Calculated properties

| Compound | Space group | System | Method | Volume [A^3/atom] |
|---|---|---|---|---|
| PdSbTa$_{3}$W$_{2}$ | #139 | - | r2SCAN | 18.8 |
| La2OSeF2 | P63/m | - | r2SCAN | 19.1 |
| LaScSe$_{3}$ | #63 | spin-unpolarized | r2SCAN+rVV10 | 25.0 |
| Cs$_{3}$InO$_{3}$ | #14 | - | HSE06 | 25.6 |
| Bi2MgO4 | R-3m | - | r2SCAN+rVV10 | 14.7 |
| CuLi$_{11}$Na$_{4}$O$_{32}$Si$_{8}$Sr$_{8}$ | #82 | - | r2SCAN | 11.6 |
| 2H-NiO$_{3}$Sr | - | - | r2SCAN+U | 11.9 |
| LiNa$_{2}$SbTe$_{3}$ | #198 | - | r2SCAN+rVV10 | 29.8 |